Relaxed structures from a DFT study of interstitial Au in GaAl7N8 (Cm)

They can include metastable forms and reference structures, such as a clean host or a free molecule. Learned potentials proposed many of the starting structures, and made any amorphous part.

A periodic cell (Al28AuGa4N32, charge +4, net moment 1 μB), relaxed in HSE06 with forces of up to 0.19 eV/Å left:
65
Lattice="-5.0094 -6.2314 -5.3961 5.0094 -6.2314 5.3961 -5.0098 -6.2314 5.3975" pbc="T T T"
Al -4.052 -7.696 -2.601
N -4.319 -6.148 -1.754
N -4.204 -9.348 -1.738
Al -2.117 -9.348 -1.705
Al -2.404 -6.057 -1.726
N -1.947 -12.495 0.046
Ga -0.023 -12.455 0.039
N -7.024 -9.348 -0.023
Ga -5.066 -9.348 0.018
N -1.946 -6.2 0.047
Ga -0.023 -6.241 0.039
N -1.938 -3.117 -0.027
N -1.923 -9.348 0.11
Al -0.054 -9.348 0.138
Al -2.683 -4.693 0.841
Al -7.519 -10.906 0.904
N -4.415 -10.944 0.876
Al -2.533 -10.924 0.921
N 0.616 -10.899 0.935
N -4.415 -7.752 0.876
Al -2.533 -7.772 0.921
N 0.617 -7.798 0.934
N 0.593 -4.57 0.947
N 0.591 -1.664 0.949
Au -0.797 -3.114 2.062
Al -4.977 -10.905 2.643
Al -4.977 -7.79 2.643
N -2.232 -14.17 2.672
N -7.073 -13.953 2.689
Al -5.074 -13.961 2.68
N -6.858 -10.867 2.673
N -1.895 -10.947 2.694
Al -0.003 -10.916 2.7
Al -0.003 -7.78 2.7
N -1.894 -7.748 2.694
N -2.228 -4.523 2.672
Al 0.954 -4.768 2.793
N -4.361 -9.348 3.485
Al -2.472 -9.347 3.51
N 0.617 -9.348 3.531
Al 2.497 -9.348 3.514
N -4.784 -15.579 3.636
N -4.417 -12.46 3.575
Al -2.497 -12.481 3.579
N 0.69 -6.316 3.642
N -4.416 -6.236 3.575
Al -2.496 -6.213 3.578
Al -2.884 -15.579 3.731
Al 2.605 -6.407 3.669
Al -4.947 -9.349 5.178
N -1.971 -9.348 5.323
Ga -0.036 -9.348 5.328
N -1.935 -12.489 5.359
Al -0.036 -12.49 5.366
N -1.936 -6.206 5.36
Al -0.037 -6.205 5.365
Al -2.411 -10.904 6.177
Al -2.409 -7.792 6.177
Al 2.325 -7.771 6.236
Al -2.509 -14.021 6.3
N 0.464 -10.94 6.294
N 0.463 -7.756 6.293
N -1.849 -14.06 8.069
N -2.063 -10.974 8.085
Al -0.065 -10.967 8.077

A periodic cell (Al28AuGa4N32, charge +5), relaxed in HSE06 with forces of up to 0.34 eV/Å left:
65
Lattice="-5.0094 -6.2314 -5.3961 5.0094 -6.2314 5.3961 -5.0098 -6.2314 5.3975" pbc="T T T"
Al -4.047 -7.701 -2.601
N -4.483 -9.348 -1.852
Al -2.487 -3.116 -1.867
N -4.318 -6.155 -1.755
Al -1.907 -9.348 -1.722
Al -2.409 -6.061 -1.719
N -1.946 -12.49 0.048
Ga -0.025 -12.452 0.04
N -7.064 -9.348 -0.005
Ga -5.117 -9.348 0.011
N -1.946 -6.206 0.048
Ga -0.025 -6.243 0.04
N -1.932 -9.348 0.09
N -1.889 -3.116 0.102
Al -0.05 -9.348 0.173
Al -7.527 -10.908 0.921
N -4.421 -10.931 0.857
Al -2.537 -10.915 0.913
N 0.613 -10.904 0.944
N -4.421 -7.765 0.857
Al -2.537 -7.78 0.913
N 0.613 -7.792 0.944
Al -2.707 -4.729 0.851
N 0.589 -4.564 0.948
N 0.589 -1.669 0.948
Au -0.819 -3.117 1.98
Al -4.968 -10.905 2.631
Al -4.968 -7.791 2.631
N -2.235 -14.18 2.671
N -7.082 -13.968 2.699
Al -5.059 -13.936 2.67
N -6.849 -10.868 2.695
N -1.886 -10.944 2.688
Al 0.006 -10.917 2.71
N -1.886 -7.751 2.687
Al 0.006 -7.778 2.71
N -2.236 -4.516 2.671
Al 0.962 -4.763 2.795
N -4.346 -9.348 3.46
Al -2.458 -9.348 3.496
N -4.817 -15.579 3.631
N -4.401 -12.458 3.575
Al -2.481 -12.469 3.585
N 0.646 -9.348 3.553
N 0.692 -6.309 3.641
N -4.4 -6.237 3.575
Al -2.481 -6.226 3.585
Al -2.896 -15.579 3.745
Al 2.601 -6.403 3.678
Al -4.856 -9.348 5.16
N -1.98 -9.348 5.318
Ga -0.042 -9.348 5.332
N -1.94 -12.492 5.368
Al -0.044 -12.502 5.357
N -1.94 -6.203 5.368
Al -0.043 -6.194 5.356
Al -2.393 -10.904 6.181
Al -2.394 -7.792 6.181
Al 2.303 -7.735 6.247
Al -2.518 -14.019 6.317
N 0.451 -10.948 6.289
N 0.451 -7.747 6.288
N -1.839 -14.059 8.091
N -2.073 -10.959 8.096
Al -0.05 -10.991 8.066

A periodic cell (Al28AuGa4N32, charge +3), relaxed in HSE06:
65
Lattice="-5.0094 -6.2314 -5.3961 5.0094 -6.2314 5.3961 -5.0098 -6.2314 5.3975" pbc="T T T"
Al -4.03 -7.739 -2.578
N -4.312 -6.164 -1.76
N -4.06 -9.357 -1.674
Al -2.121 -9.355 -1.667
Al -2.395 -6.06 -1.735
N -1.984 -3.119 -0.119
N -1.949 -12.499 0.041
Ga -0.022 -12.47 0.045
N -7.011 -9.347 -0.034
Ga -5.028 -9.35 -0.001
N -1.945 -6.196 0.047
Ga -0.018 -6.229 0.045
N -1.884 -9.348 0.156
Al -0.04 -9.35 0.15
Al -2.666 -4.658 0.823
Al -7.51 -10.908 0.892
N -4.412 -10.948 0.889
Al -2.527 -10.927 0.926
N 0.626 -10.908 0.932
N -4.411 -7.75 0.889
Al -2.526 -7.769 0.926
N 0.628 -7.793 0.931
N 0.604 -4.576 0.947
N 0.584 -1.665 0.967
Au -0.834 -3.088 2.146
N -2.301 -14.156 2.668
N -7.05 -13.952 2.685
Al -5.065 -13.964 2.672
N -1.901 -10.95 2.701
N -6.865 -10.871 2.653
Al -4.986 -10.898 2.651
Al -0.007 -10.93 2.695
Al -4.984 -7.797 2.653
Al -0.007 -7.769 2.693
N -1.9 -7.741 2.701
N -2.26 -4.518 2.673
Al 0.96 -4.729 2.8
N -4.376 -9.347 3.516
Al -2.485 -9.345 3.519
N 0.591 -9.349 3.502
Al 2.477 -9.348 3.489
N -4.793 -15.582 3.643
N -4.434 -12.453 3.577
Al -2.516 -12.485 3.573
N 0.691 -6.301 3.632
N -4.425 -6.24 3.578
Al -2.508 -6.201 3.573
Al -2.902 -15.578 3.731
Al 2.607 -6.399 3.656
Al -5.013 -9.355 5.215
N -1.927 -12.488 5.347
Ga -0.037 -9.351 5.312
N -1.97 -9.349 5.324
Al -0.027 -12.49 5.363
N -1.933 -6.209 5.351
Al -0.031 -6.206 5.361
Al -2.422 -10.907 6.175
Al -2.413 -7.793 6.18
Al 2.333 -7.804 6.212
Al -2.498 -14.017 6.288
N 0.473 -10.938 6.282
N 0.462 -7.76 6.275
N -1.855 -14.055 8.051
N -2.039 -10.98 8.076
Al -0.062 -10.966 8.068

A periodic cell (Al28AuGa4N32, charge +5), relaxed in DD-RSH-CAM with forces of up to 0.29 eV/Å left:
65
Lattice="-5.0094 -6.2314 -5.3961 5.0094 -6.2314 5.3961 -5.0098 -6.2314 5.3975" pbc="T T T"
Al -4.044 -7.71 -2.599
Al -2.491 -3.116 -1.881
N -4.489 -9.348 -1.849
N -4.319 -6.159 -1.76
Al -1.879 -9.348 -1.723
Al -2.415 -6.062 -1.719
N -1.948 -12.491 0.046
Ga -0.026 -12.457 0.041
N -7.07 -9.348 -0.004
Ga -5.121 -9.348 0.01
N -1.948 -6.205 0.046
Ga -0.026 -6.239 0.041
N -1.922 -9.348 0.088
N -1.893 -3.116 0.098
Al -0.04 -9.348 0.178
Al -7.532 -10.909 0.917
N -4.421 -10.928 0.86
Al -2.537 -10.915 0.911
N 0.611 -10.908 0.944
N -4.422 -7.768 0.86
Al -2.538 -7.781 0.911
N 0.611 -7.788 0.944
Al -2.703 -4.727 0.852
N 0.594 -4.562 0.951
N 0.595 -1.67 0.951
Au -0.84 -3.116 1.991
Al -4.971 -10.903 2.632
Al -4.971 -7.792 2.632
N -2.248 -14.172 2.673
N -7.082 -13.97 2.702
Al -5.054 -13.932 2.665
N -6.852 -10.872 2.691
N -1.887 -10.94 2.687
Al 0.006 -10.917 2.708
N -1.887 -7.755 2.686
Al 0.006 -7.779 2.708
N -2.248 -4.523 2.672
Al 0.966 -4.754 2.797
N -4.349 -9.348 3.465
Al -2.462 -9.348 3.501
N 0.645 -9.348 3.549
N -4.813 -15.579 3.629
N -4.405 -12.457 3.573
Al -2.489 -12.456 3.591
N 0.691 -6.306 3.637
N -4.405 -6.238 3.573
Al -2.489 -6.239 3.591
Al -2.889 -15.579 3.739
Al 2.595 -6.402 3.677
Al -4.854 -9.348 5.168
N -1.974 -9.348 5.32
Ga -0.036 -9.348 5.332
N -1.935 -12.489 5.37
Al -0.036 -12.503 5.358
N -1.935 -6.206 5.369
Al -0.036 -6.192 5.358
Al -2.39 -10.901 6.183
Al -2.39 -7.795 6.183
Al 2.307 -7.737 6.248
Al -2.523 -14.018 6.313
N 0.455 -10.949 6.286
N 0.456 -7.746 6.286
N -1.843 -14.056 8.087
N -2.072 -10.957 8.098
Al -0.045 -10.995 8.061

A periodic cell (Al28AuGa4N32, charge +4, net moment 1 μB), relaxed in DD-RSH-CAM with forces of up to 0.21 eV/Å left:
65
Lattice="-5.0094 -6.2314 -5.3961 5.0094 -6.2314 5.3961 -5.0098 -6.2314 5.3975" pbc="T T T"
Al -4.046 -7.699 -2.603
N -4.316 -6.153 -1.756
N -4.202 -9.348 -1.741
Al -2.112 -9.348 -1.706
Al -2.405 -6.057 -1.727
N -1.95 -12.496 0.045
Ga -0.023 -12.455 0.039
N -7.029 -9.348 -0.022
Ga -5.065 -9.348 0.019
N -1.95 -6.199 0.045
Ga -0.023 -6.241 0.039
N -1.94 -3.117 -0.025
N -1.921 -9.348 0.107
Al -0.054 -9.348 0.138
Al -2.684 -4.692 0.839
Al -7.521 -10.906 0.904
N -4.414 -10.944 0.879
Al -2.532 -10.924 0.921
N 0.616 -10.897 0.936
N -4.414 -7.752 0.88
Al -2.532 -7.772 0.921
N 0.616 -7.8 0.936
N 0.595 -4.569 0.95
N 0.593 -1.665 0.952
Au -0.802 -3.114 2.067
Al -4.979 -10.904 2.644
Al -4.979 -7.791 2.645
N -2.243 -14.173 2.67
N -7.072 -13.955 2.69
Al -5.071 -13.961 2.678
N -6.86 -10.868 2.673
N -1.894 -10.946 2.695
Al -0.001 -10.916 2.7
Al -0.001 -7.78 2.7
N -1.894 -7.749 2.694
N -2.239 -4.519 2.67
Al 0.961 -4.765 2.791
N -4.363 -9.348 3.491
Al -2.474 -9.347 3.512
N 0.618 -9.348 3.528
Al 2.498 -9.348 3.514
N -4.782 -15.579 3.635
N -4.417 -12.46 3.572
Al -2.499 -12.477 3.58
N 0.693 -6.312 3.639
N -4.416 -6.236 3.572
Al -2.498 -6.217 3.58
Al -2.884 -15.579 3.731
Al 2.604 -6.407 3.669
Al -4.946 -9.349 5.185
N -1.971 -9.348 5.324
Ga -0.034 -9.348 5.327
N -1.934 -12.488 5.359
Al -0.033 -12.492 5.366
N -1.934 -6.207 5.359
Al -0.033 -6.204 5.365
Al -2.41 -10.903 6.176
Al -2.408 -7.793 6.176
Al 2.325 -7.771 6.234
Al -2.512 -14.021 6.3
N 0.466 -10.943 6.293
N 0.465 -7.753 6.292
N -1.85 -14.059 8.069
N -2.062 -10.972 8.086
Al -0.062 -10.967 8.075

A periodic cell (Al28AuGa4N32, charge +3, net moment 2 μB), relaxed in DD-RSH-CAM:
65
Lattice="-5.0094 -6.2314 -5.3961 5.0094 -6.2314 5.3961 -5.0098 -6.2314 5.3975" pbc="T T T"
Al -4.044 -7.703 -2.677
N -4.212 -9.348 -1.777
N -4.308 -6.171 -1.777
Al -2.496 -3.116 -1.845
Al -2.117 -9.348 -1.718
Al -2.396 -6.074 -1.73
N -1.948 -12.493 0.05
Ga -0.009 -12.467 0.037
N -7.022 -9.348 -0.025
Ga -5.05 -9.348 -0.002
Al -5.029 -6.274 -0.047
Ga -0.009 -6.23 0.037
N -1.915 -3.116 0.029
N -1.93 -9.348 0.104
Al -0.066 -9.348 0.134
N -1.948 -6.202 0.05
Al -7.52 -10.901 0.903
N -4.413 -10.936 0.887
Al -2.531 -10.923 0.927
N 0.613 -10.889 0.93
N -4.413 -7.761 0.888
Al -2.531 -7.772 0.926
N 0.614 -7.808 0.93
Al -2.669 -4.696 0.862
N 0.705 -4.627 0.874
N 0.704 -1.607 0.876
Au -0.852 -3.111 2.208
N -2.396 -14.092 2.715
N -7.055 -13.956 2.681
Al -5.053 -13.956 2.67
N -6.872 -10.863 2.679
Al -4.994 -10.887 2.657
N -1.895 -10.936 2.701
Al 0.006 -10.918 2.7
Al -4.994 -7.808 2.657
N -1.895 -7.76 2.701
Al 0.005 -7.778 2.7
Al 0.959 -4.761 2.717
N -2.389 -4.601 2.715
N -4.378 -9.348 3.528
Al -2.486 -9.348 3.525
N 0.632 -9.348 3.526
N -4.805 -15.58 3.635
N -4.458 -12.439 3.568
Al -2.545 -12.449 3.597
N -4.456 -6.256 3.568
N 0.7 -6.293 3.619
Al -2.543 -6.244 3.596
Al -2.91 -15.58 3.737
Al 2.612 -6.389 3.665
Al -4.914 -9.349 5.273
N -1.939 -9.348 5.318
Ga -0.019 -9.349 5.323
Al -0.02 -6.19 5.349
N -1.907 -12.507 5.35
N -1.907 -6.188 5.35
Al -2.386 -10.919 6.154
Al -2.385 -7.778 6.154
Al -2.51 -14.026 6.299
N 0.471 -10.95 6.275
Al 2.338 -7.767 6.256
N 0.47 -7.745 6.274
N -1.862 -14.063 8.075
N -2.046 -10.971 8.077
Al -0.046 -10.972 8.066

A periodic cell (Al28AuGa4N32, charge +2, net moment 1 μB), relaxed in DD-RSH-CAM with forces of up to 0.15 eV/Å left:
65
Lattice="-5.0094 -6.2314 -5.3961 5.0094 -6.2314 5.3961 -5.0098 -6.2314 5.3975" pbc="T T T"
Al -5.01 -7.854 -2.698
Al -2.565 -6.243 -1.855
N -4.391 -9.377 -1.781
Al -2.482 -9.378 -1.774
N -4.434 -6.268 -1.828
Ga -0.273 -6.671 -0.259
Al -0.184 -2.968 -0.075
N -6.911 -12.491 0.042
Al -5.015 -12.461 0.041
N -1.965 -12.457 0.009
Ga -0.023 -12.49 0.041
N -6.962 -9.374 0.032
N -1.915 -9.357 0.034
Al -0.021 -9.442 0.037
Al -4.876 -6.338 -0.037
N -2.08 -6.255 0.008
N -2.077 -3.065 -0.045
Ga -5.017 -9.374 0.053
Al -7.515 -10.942 0.917
Al -2.52 -10.915 0.926
N 0.614 -10.925 0.935
N 0.585 -7.902 0.909
Al -2.467 -4.639 0.946
N 0.614 -1.623 0.926
N -4.403 -10.951 0.954
Al -2.546 -7.854 0.97
N -4.403 -7.798 0.963
N -0.087 -4.311 1.159
Al -5.028 -14.084 2.649
N -1.894 -14.059 2.707
N -6.921 -14.047 2.723
N -6.916 -10.931 2.711
Al -5.023 -10.934 2.718
N -1.92 -10.925 2.723
Al -0.025 -10.933 2.692
Al -5.025 -7.814 2.72
N -1.914 -7.824 2.728
Al -0.029 -7.789 2.686
N -2.095 -4.703 2.81
Al -0.203 -4.671 2.945
N -4.405 -12.537 3.506
N 0.628 -9.359 3.462
Al 2.493 -9.355 3.533
Al -2.471 -12.496 3.57
N -4.44 -9.376 3.629
Al -2.511 -9.381 3.64
N -4.384 -6.324 3.627
N 0.565 -6.236 3.617
Al 2.504 -6.221 3.595
N -4.415 -15.553 3.656
Al -2.544 -15.553 3.656
Al -2.521 -6.313 3.668
Ga 0.178 -9.204 5.271
N -1.807 -12.507 5.398
N -1.792 -9.299 5.386
Au -3.55 -11.543 6.068
Al -2.487 -14.076 6.326
N 0.493 -10.933 6.334
Al -2.494 -7.821 6.314
Al 2.491 -7.751 6.321
N 0.634 -7.731 6.33
Al -1.411 -10.784 6.381
N -1.911 -14.015 8.098
N -1.735 -10.905 8.193
Al 0.184 -10.945 8.282

A periodic cell (Al28AuGa4N32, charge +1), relaxed in DD-RSH-CAM:
65
Lattice="-5.0094 -6.2314 -5.3961 5.0094 -6.2314 5.3961 -5.0098 -6.2314 5.3975" pbc="T T T"
Al -5.079 -7.732 -2.757
Al -2.823 -9.345 -1.998
Al -7.342 -9.353 -1.907
N -4.66 -9.351 -1.929
Al -2.548 -6.266 -1.785
N -4.443 -6.241 -1.804
Au -0.895 -9.394 -0.639
N -1.99 -12.42 0.014
Ga -0.012 -12.407 0.009
Ga -4.918 -9.353 0.016
N -2.723 -9.353 0.036
N -7.031 -9.349 0.04
N -1.989 -6.285 0.013
Ga -0.012 -6.296 0.01
N -1.93 -3.12 0.013
Al -0.03 -3.119 -0.003
Al -2.525 -4.687 0.876
N 0.569 -4.659 0.886
N 0.569 -1.58 0.886
Al -7.291 -11.074 1.007
N -4.61 -11.016 0.973
Al -2.703 -10.962 0.956
N 0.819 -10.959 1.009
N -4.607 -7.689 0.972
Al -2.697 -7.745 0.952
N 0.822 -7.736 1.011
N -6.984 -14.031 2.648
Al -0.067 -4.739 2.639
Al -5.015 -14.018 2.668
N -1.932 -13.978 2.659
N -1.924 -10.904 2.665
Al 0.001 -10.904 2.69
N -1.923 -7.8 2.664
Al 0.002 -7.797 2.691
N -1.93 -4.727 2.658
N -6.901 -10.932 2.807
Al -5.039 -10.926 2.784
Al -5.036 -7.779 2.784
N -4.249 -15.585 3.529
N -4.409 -12.498 3.575
Al -2.519 -12.456 3.58
N -4.42 -9.352 3.601
Al -2.522 -9.351 3.566
N 0.597 -9.351 3.551
Al 2.491 -9.351 3.622
N -4.408 -6.207 3.573
Al -2.517 -6.248 3.579
N 0.566 -6.23 3.595
Al 2.461 -6.205 3.611
N -1.899 -12.398 5.349
N -1.901 -6.303 5.35
Al -0.029 -12.411 5.367
N -1.986 -9.351 5.363
Ga -0.037 -9.352 5.38
Al -0.031 -6.294 5.369
Al -3.858 -15.575 5.607
Al -2.555 -10.895 6.246
Al -2.554 -7.806 6.247
N 0.598 -10.926 6.296
N 0.595 -7.779 6.299
Al 2.481 -7.787 6.273
Al -2.277 -13.855 6.406
N -1.976 -10.901 8.043
Al -0.002 -10.922 8.058
N -1.889 -14.002 8.204

A periodic cell (Al28AuGa4N32, net moment 1 μB), relaxed in DD-RSH-CAM:
65
Lattice="-5.0094 -6.2314 -5.3961 5.0094 -6.2314 5.3961 -5.0098 -6.2314 5.3975" pbc="T T T"
Al -5 -7.724 -2.681
N -4.413 -9.33 -1.884
Al -2.527 -9.369 -1.839
Al -2.298 -6.375 -1.708
N -4.209 -6.291 -1.747
Al -2.218 -2.99 -1.703
Ga -5.04 -9.265 -0.073
Ga -0.004 -12.432 0.011
N -1.981 -9.363 -0.033
N -6.952 -9.274 -0.046
Ga -0.03 -6.253 0.1
N -1.95 -6.241 0.103
N -1.889 -3.105 0.129
Al -0.033 -3.09 0.11
Al -7.247 -10.916 0.765
N -4.674 -10.94 0.792
Al -2.786 -10.937 0.795
Al -2.534 -7.812 0.931
N 0.618 -7.844 0.94
N -4.414 -7.741 0.919
Al -2.533 -4.67 0.945
N 0.615 -4.64 0.935
N 0.597 -1.551 0.943
Au -0.995 -10.335 2.343
N -6.907 -14.09 2.664
Al -5.047 -14.094 2.692
N -1.92 -13.968 2.726
N -6.98 -10.921 2.723
Al -4.87 -10.926 2.714
N -2.929 -10.942 2.727
Al 1.116 -10.926 2.731
Al 0.023 -7.861 2.718
N -1.965 -7.803 2.732
Al -5.043 -7.707 2.678
N -1.916 -4.659 2.727
Al -0.02 -4.673 2.706
N -4.43 -15.602 3.6
Al -2.534 -15.558 3.582
N -4.622 -12.58 3.642
Al -2.698 -12.516 3.639
N -4.41 -6.208 3.56
Al -2.524 -6.224 3.587
N 0.571 -6.246 3.56
Al 2.466 -6.222 3.566
Al -2.78 -9.282 3.677
N -4.682 -9.244 3.674
N 0.907 -9.244 3.682
N -1.896 -6.318 5.348
Al -0.04 -6.31 5.333
Al -4.98 -15.619 5.424
N -1.92 -12.448 5.361
Al 0.015 -12.441 5.362
Ga 0.003 -9.355 5.374
N -1.993 -9.349 5.381
N 3.004 -6.219 5.381
N -4.12 -17.146 6.182
Al -2.511 -14 6.291
Al -2.508 -10.909 6.289
N 0.584 -10.933 6.323
Al -2.527 -7.796 6.301
N 0.597 -7.76 6.333
Al 2.482 -7.766 6.333
N -1.886 -13.943 8.053
N -1.918 -10.914 8.081
Al -0.022 -10.906 8.1

A periodic cell (Al28AuGa4N32, charge -1), relaxed in DD-RSH-CAM with forces of up to 0.16 eV/Å left:
65
Lattice="-5.0094 -6.2314 -5.3961 5.0094 -6.2314 5.3961 -5.0098 -6.2314 5.3975" pbc="T T T"
Al -5.04 -7.721 -2.789
N -4.573 -9.334 -1.99
Al -7.36 -9.327 -1.934
Al -2.7 -9.326 -1.879
N -4.455 -6.234 -1.793
Al -2.554 -6.244 -1.768
Au -1.119 -10.625 -0.281
Ga -4.914 -9.271 -0.058
N -2.79 -12.457 0.013
Ga -9.566 -12.333 -0.03
N -7.015 -9.297 -0.05
N -2.762 -9.31 0.014
N -1.985 -6.273 0.026
Ga -0.022 -6.309 -0.001
N -1.935 -3.077 0.029
Al -0.022 -3.067 -0.005
N 0.568 -4.646 0.825
Al -2.676 -7.752 0.935
N 0.733 -7.834 0.905
Al -2.531 -4.674 0.876
N 0.661 -1.556 0.875
Al -6.999 -10.972 1.006
N -4.85 -10.923 1.025
N -4.588 -7.667 0.958
Al -2.978 -10.931 1.07
N -1.894 -13.954 2.625
Al 0.048 -10.908 2.628
N -1.889 -7.857 2.628
Al -0.014 -7.852 2.611
N -1.886 -4.686 2.624
Al -0.044 -4.694 2.581
Al -5.032 -14.083 2.746
N -6.949 -14.033 2.734
N -1.972 -10.906 2.687
Al -5.025 -7.757 2.748
N -6.856 -10.913 2.927
Al -5.054 -10.911 2.886
N 0.465 -6.252 3.432
N -4.214 -15.575 3.509
N -4.196 -6.272 3.457
Al -2.342 -6.266 3.534
N -4.389 -12.51 3.568
Al -2.503 -12.47 3.585
N 0.589 -9.355 3.558
N -4.414 -9.318 3.608
Al -2.52 -9.341 3.579
Al 2.482 -9.338 3.631
Al 2.348 -6.217 3.566
N -1.793 -6.316 5.334
Al 0.166 -6.327 5.345
Al -4.091 -15.694 5.42
N -1.925 -12.423 5.365
Al -0.05 -12.414 5.384
N -1.991 -9.365 5.365
Ga -0.059 -9.399 5.387
Al -2.561 -10.899 6.243
Al -2.375 -13.941 6.34
N 0.595 -10.946 6.307
Al -2.428 -7.797 6.285
Al 2.354 -7.803 6.307
N 0.47 -7.884 6.375
N -3.825 -17.174 6.549
N -1.979 -10.902 8.026
Al 0.044 -10.925 8.131
N -1.91 -13.992 8.167

A periodic cell (Al28AuGa4N32, charge -2, net moment 1 μB), relaxed in DD-RSH-CAM:
65
Lattice="-5.0094 -6.2314 -5.3961 5.0094 -6.2314 5.3961 -5.0098 -6.2314 5.3975" pbc="T T T"
Al -5.024 -7.714 -2.81
Al -7.3 -9.321 -1.951
N -4.593 -9.339 -1.993
Al -2.703 -9.324 -1.868
N -4.444 -6.236 -1.79
Al -2.548 -6.248 -1.768
Au -1.088 -10.43 -0.341
N -6.996 -9.294 -0.052
Ga -4.911 -9.269 -0.037
N -1.99 -6.282 0.032
Ga -0.021 -6.33 -0.002
N -1.933 -3.081 0.031
Al -0.012 -3.077 0
Ga -9.733 -12.352 0.055
N -2.888 -9.295 0.051
N 0.559 -4.665 0.814
N 0.767 -7.83 0.909
Al -2.532 -4.677 0.886
N 0.727 -1.626 0.893
Al -6.989 -10.994 1.004
N -4.857 -10.939 1.034
Al -2.95 -10.935 1.031
Al -2.717 -7.741 0.952
N -4.632 -7.634 0.989
N -1.873 -13.94 2.61
Al 0.037 -10.932 2.585
Al -0.018 -7.86 2.6
N -1.904 -7.849 2.632
N -1.88 -4.707 2.627
Al -0.039 -4.707 2.577
Al -5.016 -14.093 2.748
N -6.937 -14.033 2.736
N -1.984 -10.901 2.678
Al -5.038 -7.741 2.783
N -6.852 -10.918 2.934
Al -5.047 -10.915 2.88
N 0.459 -6.266 3.412
N -4.13 -15.554 3.466
N 0.581 -9.372 3.545
N -4.232 -6.266 3.523
N -4.386 -12.514 3.569
Al -2.5 -12.468 3.572
N -4.417 -9.32 3.611
Al -2.523 -9.344 3.575
Al 2.475 -9.347 3.629
Al -2.375 -6.265 3.567
Al 2.34 -6.216 3.56
N -1.767 -6.328 5.334
Al 0.176 -6.333 5.34
Al -4.025 -15.687 5.396
N -1.923 -12.418 5.35
Al -0.053 -12.399 5.385
N -1.973 -9.378 5.354
Ga -0.047 -9.406 5.382
N 2.167 -6.218 5.383
Al -2.569 -10.901 6.235
Al -2.348 -13.935 6.345
N 0.596 -10.945 6.324
Al -2.41 -7.805 6.279
Al 2.368 -7.783 6.294
N 0.476 -7.893 6.373
N -3.812 -17.175 6.529
N -2.002 -10.921 8.011
N -1.917 -14 8.178
Al 0.049 -10.91 8.175

A periodic cell (Al28AuGa4N32, charge -3), relaxed in DD-RSH-CAM with forces of up to 0.22 eV/Å left:
65
Lattice="-5.0094 -6.2314 -5.3961 5.0094 -6.2314 5.3961 -5.0098 -6.2314 5.3975" pbc="T T T"
Al -4.992 -7.791 -2.753
N -4.404 -6.206 -2.03
N -4.394 -9.344 -1.853
Al -2.547 -6.21 -1.853
Al -2.455 -9.321 -1.78
Ga -0.311 -6.534 -0.266
Al -4.62 -6.266 -0.068
N -2.124 -2.924 -0.053
N -1.973 -12.395 -0.003
Ga -0.028 -12.448 0.012
N -6.912 -9.306 0.045
Ga -4.994 -9.325 0.016
N -1.947 -9.313 0.043
Al -0.025 -9.216 0.023
N -2.743 -6.14 -0.015
Al -0.202 -3.102 -0.036
N -6.94 -12.443 0.074
Al -5.042 -12.413 0.078
N -0.545 -4.689 0.784
N -4.397 -10.899 0.938
Al -2.511 -10.859 0.911
Al -7.522 -10.846 0.915
N 0.609 -10.833 0.862
Al -2.517 -7.746 0.906
Al -2.416 -4.586 0.91
N 0.592 -1.649 0.863
N -4.386 -7.846 1.02
N 0.805 -7.948 1.075
Al 0.017 -10.853 2.637
N -6.94 -14.006 2.669
N -1.857 -14.008 2.662
N -6.872 -10.862 2.715
Al -4.95 -10.868 2.726
N -1.855 -10.824 2.677
Al 0.028 -7.758 2.721
N -1.874 -7.75 2.713
Al -0.218 -4.63 2.737
Al -5.018 -13.926 2.795
Al -4.963 -7.78 2.755
N -2.107 -4.609 2.863
N -4.193 -12.369 3.467
N 0.632 -9.332 3.545
Al 2.5 -9.272 3.548
Al 2.506 -6.116 3.502
Al -2.333 -12.413 3.592
Al -2.472 -9.33 3.635
N -4.325 -6.257 3.62
Al -2.496 -15.455 3.681
N -4.333 -15.428 3.679
N -4.387 -9.336 3.659
Al -2.475 -6.235 3.671
N 0.504 -6.199 3.697
N -1.484 -12.557 5.236
N -1.809 -9.293 5.378
Ga 0.139 -9.19 5.378
Al -2.347 -13.895 6.346
Al -2.513 -7.828 6.292
Al 2.455 -7.67 6.317
Al -1.526 -10.922 6.389
N 0.43 -10.8 6.417
N 0.593 -7.659 6.396
Au -3.623 -11.682 6.592
N -1.807 -13.97 8.164
Al 0.249 -10.817 8.292
N -1.572 -10.791 8.363

A periodic cell (Al28AuGa4N32, charge +3), relaxed in DD-RSH-CAM:
65
Lattice="-5.0094 -6.2314 -5.3961 5.0094 -6.2314 5.3961 -5.0098 -6.2314 5.3975" pbc="T T T"
Al -4.024 -7.741 -2.582
N -4.31 -6.168 -1.762
N -4.058 -9.355 -1.682
Al -2.125 -9.355 -1.666
Al -2.397 -6.06 -1.735
N -1.984 -3.119 -0.114
N -1.951 -12.5 0.04
Ga -0.021 -12.469 0.045
N -7.014 -9.347 -0.035
Ga -5.023 -9.349 -0.004
N -1.948 -6.195 0.045
Ga -0.018 -6.229 0.045
Al -0.041 -9.35 0.149
N -1.883 -9.348 0.154
Al -2.669 -4.66 0.822
Al -7.512 -10.907 0.893
N -4.41 -10.949 0.891
Al -2.526 -10.927 0.926
N 0.626 -10.905 0.934
Al -2.525 -7.769 0.926
N 0.627 -7.795 0.933
N -4.41 -7.75 0.891
N 0.604 -4.575 0.95
N 0.587 -1.664 0.968
Au -0.842 -3.091 2.148
N -2.309 -14.161 2.666
N -7.05 -13.952 2.685
Al -5.064 -13.964 2.671
N -6.866 -10.871 2.654
Al -4.987 -10.897 2.651
N -1.9 -10.95 2.702
Al -0.004 -10.929 2.696
Al -4.985 -7.798 2.653
Al -0.005 -7.769 2.695
N -1.899 -7.741 2.702
N -2.274 -4.515 2.669
Al 0.968 -4.727 2.799
N -4.378 -9.348 3.52
Al -2.487 -9.345 3.521
N 0.594 -9.349 3.501
Al 2.479 -9.348 3.492
N -4.791 -15.581 3.643
N -4.433 -12.453 3.573
Al -2.518 -12.484 3.574
N 0.694 -6.296 3.631
N -4.426 -6.24 3.574
Al -2.511 -6.204 3.575
Al -2.904 -15.578 3.73
Al 2.607 -6.399 3.656
Al -5.009 -9.354 5.222
N -1.927 -12.488 5.347
Ga -0.036 -9.351 5.313
N -1.97 -9.349 5.325
Al -0.025 -12.492 5.363
N -1.931 -6.208 5.351
Al -0.028 -6.204 5.361
Al -2.422 -10.907 6.174
Al -2.412 -7.793 6.179
Al 2.331 -7.802 6.212
Al -2.5 -14.019 6.289
N 0.472 -10.941 6.281
N 0.463 -7.757 6.275
N -1.856 -14.055 8.052
N -2.038 -10.979 8.077
Al -0.061 -10.966 8.067
